{"compound": "free-standing α-Al2O3(11-20) slab (corundum, R-3c) with 6 cation layers", "system": "hkl in the 4.8 × 4.8 × 13.0 Å cell setting, 2 HF/36 Å² adsorbed on each face", "method": "r2SCAN+rVV10", "remark": "not checked against measurements", "CN_eff (cation layer 1 from the surface, two-face average)": 5.3, "CN_eff (cation layer 2 from the surface, two-face average)": 5.8, "CN_eff (cation layer 3 from the surface, two-face average)": 5.8}